First-principles data

crystal & symmetry & theory & volume per atom [Å³/atom] \\
\hline
Hg3Be5S7Se & P3m1 & PET-MAD-S 1.6+D3(BJ) (machine-learned potential) & 18.3 \\